DFT results

Formula; Space group; System; Theory; Remark; Result
LaPt2Ge2; P4/nmm; r2SCAN structure; LAK; -; "product ρλ of resistivity and mean free path (constant mean free path, along a) 10.4 ×10⁻¹⁶ Ω m²; product ρλ of resistivity and mean free path (constant mean free path, along c) 53.1 ×10⁻¹⁶ Ω m²; product ρλ of resistivity and mean free path (constant mean free path, from the conductivity's mean over directions) 14.2 ×10⁻¹⁶ Ω m²"
CsCl-type PdCu; -; r2SCAN structure; LAK; -; product ρλ of resistivity and mean free path (constant mean free path) 11.0 ×10⁻¹⁶ Ω m²
YSn2; Cmcm; r2SCAN structure, axes c < a < b; r²SCAN; -; "product ρλ of resistivity and mean free path (constant mean free path, along a) 17.6 ×10⁻¹⁶ Ω m²; product ρλ of resistivity and mean free path (constant mean free path, along b) 21.3 ×10⁻¹⁶ Ω m²; product ρλ of resistivity and mean free path (constant mean free path, along c) 12.3 ×10⁻¹⁶ Ω m²; product ρλ of resistivity and mean free path (constant mean free path, from the conductivity's mean over directions) 16.2 ×10⁻¹⁶ Ω m²"
fluorite-type AuGa2; -; -; HSE; not checked against measurements; product ρλ of resistivity and mean free path (constant mean free path) 10.5 ×10⁻¹⁶ Ω m²
La7Ni3; P63mc; r2SCAN structure; r²SCAN + spin-orbit coupling; -; "product ρλ of resistivity and mean free path (constant mean free path, along a) 38.0 ×10⁻¹⁶ Ω m²; product ρλ of resistivity and mean free path (constant mean free path, along c) 24.6 ×10⁻¹⁶ Ω m²; product ρλ of resistivity and mean free path (constant mean free path, from the conductivity's mean over directions) 32.2 ×10⁻¹⁶ Ω m²"
RuB2-type OsB2; -; r2SCAN structure, axes a < c < b; LAK; -; "product ρλ of resistivity and mean free path (constant mean free path, along a) 18.7 ×10⁻¹⁶ Ω m²; product ρλ of resistivity and mean free path (constant mean free path, along b) 12.3 ×10⁻¹⁶ Ω m²; product ρλ of resistivity and mean free path (constant mean free path, along c) 16.6 ×10⁻¹⁶ Ω m²; product ρλ of resistivity and mean free path (constant mean free path, from the conductivity's mean over directions) 15.4 ×10⁻¹⁶ Ω m²"
A15 Zr3Au; Pm-3n; r2SCAN structure; LAK; -; product ρλ of resistivity and mean free path (constant mean free path) 14.7 ×10⁻¹⁶ Ω m²
BaPdSi3; I4mm; r2SCAN structure; r²SCAN + spin-orbit coupling; -; "product ρλ of resistivity and mean free path (constant mean free path, along a) 13.1 ×10⁻¹⁶ Ω m²; product ρλ of resistivity and mean free path (constant mean free path, along c) 24.6 ×10⁻¹⁶ Ω m²; product ρλ of resistivity and mean free path (constant mean free path, from the conductivity's mean over directions) 15.5 ×10⁻¹⁶ Ω m²"
ScZn12; I4/mmm; r2SCAN structure; HSE; -; "product ρλ of resistivity and mean free path (constant mean free path, along a) 20.1 ×10⁻¹⁶ Ω m²; product ρλ of resistivity and mean free path (constant mean free path, along c) 10.8 ×10⁻¹⁶ Ω m²; product ρλ of resistivity and mean free path (constant mean free path, from the conductivity's mean over directions) 15.6 ×10⁻¹⁶ Ω m²"
Ba2Cd3Bi4; Cmce; r2SCAN structure, axes a < c < b; LAK; without dispersion, so weakly bound layers or chains may lie too far apart; "product ρλ of resistivity and mean free path (constant mean free path, along a) 19.5 ×10⁻¹⁶ Ω m²; product ρλ of resistivity and mean free path (constant mean free path, along b) 122 ×10⁻¹⁶ Ω m²; product ρλ of resistivity and mean free path (constant mean free path, along c) 60.4 ×10⁻¹⁶ Ω m²; product ρλ of resistivity and mean free path (constant mean free path, from the conductivity's mean over directions) 39.5 ×10⁻¹⁶ Ω m²"
LuHCl; R-3m; r2SCAN structure; LAK; without dispersion, so weakly bound layers or chains may lie too far apart; "product ρλ of resistivity and mean free path (constant mean free path, along a) 61.1 ×10⁻¹⁶ Ω m²; product ρλ of resistivity and mean free path (constant mean free path, along c) 981 ×10⁻¹⁶ Ω m²; product ρλ of resistivity and mean free path (constant mean free path, from the conductivity's mean over directions) 88.9 ×10⁻¹⁶ Ω m²"
L21 ScCu2Ga; -; r2SCAN structure; GGA-PBEsol; -; product ρλ of resistivity and mean free path (constant mean free path) 12.7 ×10⁻¹⁶ Ω m²
Mg2Ni3P; R-3m; -; LAK; not checked against measurements; "product ρλ of resistivity and mean free path (constant mean free path, along a) 17.8 ×10⁻¹⁶ Ω m²; product ρλ of resistivity and mean free path (constant mean free path, along c) 6.00 ×10⁻¹⁶ Ω m²; product ρλ of resistivity and mean free path (constant mean free path, averaged over directions) 10.7 ×10⁻¹⁶ Ω m²"
Zr3Rh5; Cmcm; r2SCAN structure, axes b < c < a; r²SCAN; -; "product ρλ of resistivity and mean free path (constant mean free path, along a) 22.5 ×10⁻¹⁶ Ω m²; product ρλ of resistivity and mean free path (constant mean free path, along b) 26.9 ×10⁻¹⁶ Ω m²; product ρλ of resistivity and mean free path (constant mean free path, along c) 27.4 ×10⁻¹⁶ Ω m²; product ρλ of resistivity and mean free path (constant mean free path, from the conductivity's mean over directions) 25.4 ×10⁻¹⁶ Ω m²"
Nb5Pt3O; P63/mcm; r2SCAN structure; GGA-PBEsol; -; "product ρλ of resistivity and mean free path (constant mean free path, along a) 28.2 ×10⁻¹⁶ Ω m²; product ρλ of resistivity and mean free path (constant mean free path, along c) 10.6 ×10⁻¹⁶ Ω m²; product ρλ of resistivity and mean free path (constant mean free path, from the conductivity's mean over directions) 18.2 ×10⁻¹⁶ Ω m²"
NbNiAs; Pnma; r2SCAN structure, axes b < a < c; r²SCAN; -; "product ρλ of resistivity and mean free path (constant mean free path, along a) 46.6 ×10⁻¹⁶ Ω m²; product ρλ of resistivity and mean free path (constant mean free path, along b) 51.5 ×10⁻¹⁶ Ω m²; product ρλ of resistivity and mean free path (constant mean free path, along c) 45.7 ×10⁻¹⁶ Ω m²; product ρλ of resistivity and mean free path (constant mean free path, from the conductivity's mean over directions) 47.8 ×10⁻¹⁶ Ω m²"
La3In4Ge; I4/mcm; r2SCAN structure; HSE; -; "product ρλ of resistivity and mean free path (constant mean free path, along a) 28.2 ×10⁻¹⁶ Ω m²; product ρλ of resistivity and mean free path (constant mean free path, along c) 34.0 ×10⁻¹⁶ Ω m²; product ρλ of resistivity and mean free path (constant mean free path, from the conductivity's mean over directions) 29.9 ×10⁻¹⁶ Ω m²"
Rb2SbBr6; Fm-3m; r2SCAN structure; GGA-PBEsol; without dispersion, so weakly bound layers or chains may lie too far apart; product ρλ of resistivity and mean free path (constant mean free path) 65.2 ×10⁻¹⁶ Ω m²
ZrNiBi; F-43m; r2SCAN structure; HSE; -; product ρλ of resistivity and mean free path (constant mean free path) 12.8 ×10⁻¹⁶ Ω m²
Pt5AgSi; P4/mmm; r2SCAN structure; HSE; -; "product ρλ of resistivity and mean free path (constant mean free path, along a) 8.95 ×10⁻¹⁶ Ω m²; product ρλ of resistivity and mean free path (constant mean free path, along c) 8.49 ×10⁻¹⁶ Ω m²; product ρλ of resistivity and mean free path (constant mean free path, from the conductivity's mean over directions) 8.79 ×10⁻¹⁶ Ω m²"
HfWSi; Pnma; r2SCAN structure, axes b < a < c; LAK; -; "product ρλ of resistivity and mean free path (constant mean free path, along a) 16.7 ×10⁻¹⁶ Ω m²; product ρλ of resistivity and mean free path (constant mean free path, along b) 29.3 ×10⁻¹⁶ Ω m²; product ρλ of resistivity and mean free path (constant mean free path, along c) 21.4 ×10⁻¹⁶ Ω m²; product ρλ of resistivity and mean free path (constant mean free path, from the conductivity's mean over directions) 21.3 ×10⁻¹⁶ Ω m²"
Sr2Cu6P5; I4/mmm; r2SCAN structure; GGA-PBEsol; -; "product ρλ of resistivity and mean free path (constant mean free path, along a) 25.2 ×10⁻¹⁶ Ω m²; product ρλ of resistivity and mean free path (constant mean free path, along c) 33.9 ×10⁻¹⁶ Ω m²; product ρλ of resistivity and mean free path (constant mean free path, from the conductivity's mean over directions) 27.5 ×10⁻¹⁶ Ω m²"
LuRuB4; Pbam; r2SCAN structure, axes c < a < b; LAK; -; "product ρλ of resistivity and mean free path (constant mean free path, along a) 27.4 ×10⁻¹⁶ Ω m²; product ρλ of resistivity and mean free path (constant mean free path, along b) 31.6 ×10⁻¹⁶ Ω m²; product ρλ of resistivity and mean free path (constant mean free path, along c) 35.8 ×10⁻¹⁶ Ω m²; product ρλ of resistivity and mean free path (constant mean free path, from the conductivity's mean over directions) 31.3 ×10⁻¹⁶ Ω m²"
La5Pb3As; P63/mcm; r2SCAN structure; r²SCAN; its Fermi surface is small, so slight doping could change this greatly; "product ρλ of resistivity and mean free path (constant mean free path, along a) 399 ×10⁻¹⁶ Ω m²; product ρλ of resistivity and mean free path (constant mean free path, along c) 251 ×10⁻¹⁶ Ω m²; product ρλ of resistivity and mean free path (constant mean free path, from the conductivity's mean over directions) 334 ×10⁻¹⁶ Ω m²"
YNi2Ge2; I4/mmm; r2SCAN structure; HSE; -; "product ρλ of resistivity and mean free path (constant mean free path, along a) 12.6 ×10⁻¹⁶ Ω m²; product ρλ of resistivity and mean free path (constant mean free path, along c) 8.71 ×10⁻¹⁶ Ω m²; product ρλ of resistivity and mean free path (constant mean free path, from the conductivity's mean over directions) 11.0 ×10⁻¹⁶ Ω m²"
AuBe5; F-43m; r2SCAN structure; LAK; -; product ρλ of resistivity and mean free path (constant mean free path) 13.4 ×10⁻¹⁶ Ω m²
BaPd4B; Pnma; r2SCAN structure, axes b < a < c; GGA-PBEsol; -; "product ρλ of resistivity and mean free path (constant mean free path, along a) 18.2 ×10⁻¹⁶ Ω m²; product ρλ of resistivity and mean free path (constant mean free path, along b) 34.4 ×10⁻¹⁶ Ω m²; product ρλ of resistivity and mean free path (constant mean free path, along c) 54.9 ×10⁻¹⁶ Ω m²; product ρλ of resistivity and mean free path (constant mean free path, from the conductivity's mean over directions) 29.4 ×10⁻¹⁶ Ω m²"
SrTl2; P63/mmc; r2SCAN structure; LAK; -; "product ρλ of resistivity and mean free path (constant mean free path, along a) 49.5 ×10⁻¹⁶ Ω m²; product ρλ of resistivity and mean free path (constant mean free path, along c) 57.7 ×10⁻¹⁶ Ω m²; product ρλ of resistivity and mean free path (constant mean free path, from the conductivity's mean over directions) 52.0 ×10⁻¹⁶ Ω m²"
fcc Au; -; -; HSE; not checked against measurements; product ρλ of resistivity and mean free path (constant mean free path) 8.57 ×10⁻¹⁶ Ω m²
Sc3OsC4; C2/m; r2SCAN structure, axes b < c < a; GGA-PBEsol; -; product ρλ of resistivity and mean free path (constant mean free path, from the conductivity's mean over directions) 24.2 ×10⁻¹⁶ Ω m²
BaPt; P63/mmc; r2SCAN structure; r²SCAN; -; "product ρλ of resistivity and mean free path (constant mean free path, along a) 51.3 ×10⁻¹⁶ Ω m²; product ρλ of resistivity and mean free path (constant mean free path, along c) 47.4 ×10⁻¹⁶ Ω m²; product ρλ of resistivity and mean free path (constant mean free path, from the conductivity's mean over directions) 49.9 ×10⁻¹⁶ Ω m²"
Y3Ni6Al2; Im-3m; r2SCAN structure; r²SCAN; -; product ρλ of resistivity and mean free path (constant mean free path) 26.8 ×10⁻¹⁶ Ω m²